Simulation summary

ferroelectric orthorhombic HfO2, magnesium–magnesium defect pair (Mg_{Hf}–Mg_{Hf}), charge state -1, total spin 1/2, approximate point group C1
functional: HSE06
remark: this charge is never the stable one; the electron may be partly the host's own
summed spin population Σρ(Hf): 0.00 electrons
summed spin population Σρ(Mg): 0.01 electrons
summed spin population Σρ(O): 0.99 electrons